DFT results

With r2SCAN, we obtain for NiPd7Cu2 [Amm2, No. 38] (remark: doubtful) an E_mix (ref. Pd4Cu and Ni4Cu, both I4/mmm) of -2.525 meV per atom.